When HfTiO4 (hafnium titanium oxide) (P21212) is calculated with DFT-PBE, the largest O–ligand distance in the first coordination shell is 2.191 Å.